Computed values

CeO2 in P42/mnm was studied in PBEsol, where its total energy with respect to the anatase phase equals -35.23 meV per atom.

Within SevenNet-l3i5 (machine-learned potential), CaKO6TaZr in F-43m (pressurized to 2 GPa) is found to have an atomic volume of 14 Å³ per atom.

Within PET-OMAD-S (machine-learned potential), SrAu2 in P6/mmm (-1.5% biaxial strain in the (0001) plane, other dimensions held) is found to have an elastic strain energy of 7.346 meV per atom and an average of the two in-plane principal stresses (tension taken as positive) of -3.356 GPa.

AlCu2Sb in Pmn21 was studied in r²SCAN+rVV10, where its density of states within about 0.2 eV of the Fermi energy equals 0.297 states/eV per atom.